{"formula": "reaction Ru(dmpd)2* → Ru(CH3C(CH)CHC(CH2)CH3)(dmpd)* + H* on Ru(10-15) precovered with 1.2 dmpd per nm²", "case": "1.69 nm² cell, dmpd: 2,4-dimethylpentadienyl", "xc": "harmonic transition-state theory on rev-vdW-DF2", "remark": "this method missed its lab check on clean surfaces' barriers; may be too fast, as any rise to the separated fragments isn't counted", "log10(sr) at 300 °C, with sr the reactive sticking coefficient without blocking by the layer": 0.0}
{"formula": "H₂* dissociation to 2 H* on Ir(211) pre-covered with 9.1 O atoms/nm²", "case": "A = 1.09 nm²", "xc": "harmonic transition-state theory on optB88-vdW//rev-vdW-DF2", "remark": "the same calculation in rev-vdW-DF2 missed its lab check on clean surfaces' barriers; the layer has a lower arrangement that the search missed; the search may have missed a lower arrangement of the layer; the saddle is mainly another motion than the bond's breaking", "log10(sr) at 300 °C, with sr the reactive sticking coefficient without blocking by the layer": -1.2}
{"formula": "elementary step SiH₃N(CH₃)₂* → N(CH₃)₂* + SiH₃* on the Si-terminated C54-TiSi₂(111) slab bearing 17.6 Ti per nm²", "case": "A = 1.36 nm²", "xc": "harmonic transition-state theory on rev-vdW-DF2", "remark": "this method missed its lab check on clean surfaces' barriers; the program warned about an electronic state; may be too fast, as any rise to the separated fragments isn't counted", "log10 of the reaction probability per incident gas molecule at 300 °C": 0.0}
{"formula": "reaction Ni(iPr-amd)2* → Ni(CH3CH(CH3)NC(CH2)NCH(CH3)CH3)(iPr-amd)* + H* on Ni/Si-terminated NiSi(111) precovered with 3.9 I per nm²", "case": "1.54 nm² cell, iPr-amd: N,N'-diisopropylacetamidinate", "xc": "harmonic transition-state theory on RPBE//rev-vdW-DF2", "remark": "the barrier may be too high, as the path starts above the reactants' lowest state; may be too fast, as any rise to the separated fragments isn't counted", "log10(sr) at 300 °C, with sr the reactive sticking coefficient without blocking by the layer": -26.9}
{"formula": "AlH₃(N(CH₃)₃)* dissociation to AlH₃* and N(CH₃)₃* on a molybdenum (110) surface precovered with 5.3 I nm⁻²", "case": "A = 1.12 nm²", "xc": "harmonic transition-state theory on r2SCAN+rVV10//rev-vdW-DF2", "remark": "the same calculation in rev-vdW-DF2 missed its lab check on clean surfaces' barriers; the layer rearranges into a higher form than its reference, and a lower one may exist; no saddle, and the path may rise further; may be too fast, as any rise to the separated fragments isn't counted", "log10(sr) at 300 °C, with sr the reactive sticking coefficient without blocking by the layer": 0.0}
{"formula": "RhCl(CO)₂* dissociation to Rh(CO)₂* + Cl* on CH₃/Rh(111) with 6.0 CH₃ species/nm²", "case": "A = 1.01 nm²", "xc": "harmonic transition-state theory on rev-vdW-DF2", "remark": "this method missed its lab check on clean surfaces' barriers; the layer rearranges into a higher form than its reference, and a lower one may exist; the search may have missed a lower arrangement of the layer; any barrier to entering the layer is left out; may be too fast, as any rise to the separated fragments isn't counted", "log10(sr) at 300 °C, with sr the reactive sticking coefficient without blocking by the layer": 0.0}
{"formula": "the reaction Ni(CO)4* → Ni(CO)3* + CO* on Al/Ni-terminated NiAl(110) precovered with 2.1 CH3CH(CH2)CH3 per nm²", "case": "0.94 nm² cell", "xc": "harmonic transition-state theory on optB88-vdW//rev-vdW-DF2", "remark": "the same calculation in rev-vdW-DF2 missed its lab check on clean surfaces' barriers; no saddle, as the path falls straight to the products; may be too fast, as any rise to the separated fragments isn't counted", "log10(sr) at 300 °C, with sr the reactive sticking coefficient without blocking by the layer": 0.0}
{"formula": "step HI* → H* + I* on the Si-terminated NbSi₂(101̄2) surface with an I precoverage of 5.2 nm⁻²", "case": "A = 1.53 nm²", "xc": "harmonic transition-state theory on optB88-vdW//rev-vdW-DF2", "remark": "the same calculation in rev-vdW-DF2 missed its lab check on clean surfaces' barriers; the surface itself rearranges; any barrier to entering the layer is left out; the saddle is mainly another motion than the bond's breaking", "log10(sr) at 300 °C, with sr the reactive sticking coefficient without blocking by the layer": 0.0}
{"formula": "elementary step SiH₂I₂* → SiHI₂* + H* on the Ir-precovered (19.1 per nm²) Si-terminated IrSi(011) surface, axes b < a < c", "case": "A = 1.57 nm²", "xc": "harmonic transition-state theory on rev-vdW-DF2", "remark": "this method missed its lab check on clean surfaces' barriers; the saddle has no imaginary mode on a rigid slab; the surface itself rearranges", "log10 of the reaction probability per incident gas molecule at 300 °C": 0.0}
{"formula": "reaction Cu(P(CH3)3)(acac)* → Cu(P(CH3)3)* + acac* on Al-terminated θ-CuAl2(001) precovered with 10.9 Al per nm²", "case": "1.83 nm² cell, acac: acetylacetonate", "xc": "harmonic transition-state theory on r2SCAN+rVV10//rev-vdW-DF2", "remark": "the same calculation in rev-vdW-DF2 missed its lab check on clean surfaces' barriers; the saddle has no imaginary mode on a rigid slab; an earlier saddle may be higher", "log10 of the reaction probability per incident gas molecule at 300 °C": 0.0}
{"formula": "reaction Ru(chd)(CO)3* → Ru(cyclo[CH2CHCHCHCHCH])(CO)3* + H* on Al-terminated RuAl(100) precovered with 14.9 Al per nm²", "case": "1.61 nm² cell, chd: 1,3-cyclohexadiene", "xc": "harmonic transition-state theory on rev-vdW-DF2", "remark": "this method missed its lab check on clean surfaces' barriers; the layer is metastable; may be too fast, as any rise to the separated fragments isn't counted", "log10 of the reaction probability per incident gas molecule at 300 °C": -9.8}
{"formula": "RuO₄* → RuO₃* + O* over RuSi(110) in the CsCl structure type, Ru/Si-terminated, carrying 16.5 Ru/nm²", "case": "A = 0.97 nm²", "xc": "harmonic transition-state theory on RPBE//rev-vdW-DF2", "remark": "the surface itself rearranges; the program warned about an electronic state; may be too fast, as any rise to the separated fragments isn't counted", "log10 of the reaction probability per incident gas molecule at 300 °C": 0.0}
{"formula": "reaction AlH3(N(CH3)3)* → AlH2(N(CH3)3)* + H* on Al-terminated γ-TiAl(110) precovered with 6.6 I per nm²", "case": "A = 1.37 nm²", "xc": "harmonic transition-state theory on rev-vdW-DF2", "remark": "this method missed its lab check on clean surfaces' barriers; the surface itself rearranges; the layer rearranges into a higher form than its reference, and a lower one may exist; may include a further rebuilding of the surface; any barrier to entering the layer is left out; no saddle was found on the path; may be too fast, as any rise to the separated fragments isn't counted", "log10(sr) at 300 °C, with sr the reactive sticking coefficient without blocking by the layer": 0.0}
{"formula": "the reaction MoBr4* → MoBr3* + Br* on Si-terminated tetragonal MoSi2(112) precovered with 16.9 Si per nm²", "case": "1.24 nm² cell", "xc": "harmonic transition-state theory on optB88-vdW//rev-vdW-DF2", "remark": "the same calculation in rev-vdW-DF2 missed its lab check on clean surfaces' barriers; the layer has a lower arrangement that the search missed; the saddle has no imaginary mode on a rigid slab; the surface itself rearranges; counts from the reactant's rearranged layer; may be too fast, as any rise to the separated fragments isn't counted", "log10 of the reaction probability per incident gas molecule at 300 °C": 0.0}
{"formula": "reaction Co(acac)2* → Co(acac)* + acac* on Si-terminated CoSi2(111) precovered with 2.7 acac per nm²", "case": "1.49 nm² cell, acac: acetylacetonate", "xc": "harmonic transition-state theory on r2SCAN+rVV10//rev-vdW-DF2", "remark": "the same calculation in rev-vdW-DF2 missed its lab check on clean surfaces' barriers; the barrier may be far too high, as the path may not begin at the reactant's lowest pose; the layer rearranges into a higher form than its reference, and a lower one may exist; the search may have missed a lower arrangement of the layer; may be too fast, as any rise to the separated fragments isn't counted; may be bound too weakly, as this method favours another spin", "log10(sr) at 300 °C, with sr the reactive sticking coefficient without blocking by the layer": -14.9}
{"formula": "the reaction Co(iPr-amd)2* → Co(CH3CH(CH3)NC(CH3)NC(CH3)CH3)(iPr-amd)* + H* on Co/Si-terminated CoSi(100) precovered with 3.8 I per nm²", "case": "1.56 nm² cell, iPr-amd: N,N'-diisopropylacetamidinate", "xc": "harmonic transition-state theory on optB88-vdW//rev-vdW-DF2", "remark": "the same calculation in rev-vdW-DF2 missed its lab check on clean surfaces' barriers; the program warned about an electronic state; the search may have missed a lower arrangement of the layer; any barrier to entering the layer is left out; may be too fast, as any rise to the separated fragments isn't counted", "log10(sr) at 300 °C, with sr the reactive sticking coefficient without blocking by the layer": 0.0}